First-principles data

PBE run on NbMoN2 in #187 finished: lowest optical phonon at the zone centre (negative if imaginary) = 178.0 cm⁻¹
r2SCAN+D3(BJ) run on indium(II) telluride in #194 finished: lowest optical phonon at the zone centre (negative if imaginary) = 15.06 cm⁻¹
SevenNet-l3i5 (machine-learned potential) run on KTlBr2 in #164 finished: lowest optical phonon at the zone centre (negative if imaginary) = 32.02 cm⁻¹
r²SCAN run on Li2MnN2 in #164, +1.5% uniaxial deformation along [1-100], cell otherwise fixed finished: lowest optical phonon at the zone centre (negative if imaginary) = 311.4 cm⁻¹
MACE-MPA-0 (machine-learned potential) run on ordered Nb0.5Ta0.5 in #123 finished: lowest optical phonon at the zone centre (negative if imaginary) = 104.8 cm⁻¹
PET-MAD-S 1.6 (machine-learned potential) run on TiVSi2 in #47 finished: lowest optical phonon at the zone centre (negative if imaginary) = 87.24 cm⁻¹
PET-OMat-S (machine-learned potential) run on Cd3Zn3P4 in P-43m finished: lowest optical phonon at the zone centre (negative if imaginary) = 27.81 cm⁻¹
optB88-vdW run on zirconium(IV) telluride in #164, biaxially strained by +2.25% in the (0001) plane finished: lowest optical phonon at the zone centre (negative if imaginary) = 96.60 cm⁻¹